First-principles data

[HSE06] AcLu3O6 (Cm): formation energy = -3.51 eV/atom
[WC] cubic CsRbZnTe (F-43m): formation energy = -0.50 eV/atom
[HSE06] monoclinic MgAs₂O₆ (C2/m): formation energy = -1.50 eV/atom
[PET-OMat-S (machine-learned potential)] orthorhombic PtNiB₂ (Pmn2₁): formation energy = -0.07 eV/atom
[SG4] rhombohedral V₂NbMoC₃ (R3m): formation energy = -0.38 eV/atom
[HSE06] trigonal BaY (P-3m1): formation energy = 0.19 eV/atom
[r²SCAN+rVV10+SOC] Y2Ga (I4/mcm): formation energy = -0.48 eV/atom
[AM05] tetragonal CaLa₂Hg₃ (P4/mmm): formation energy = -0.59 eV/atom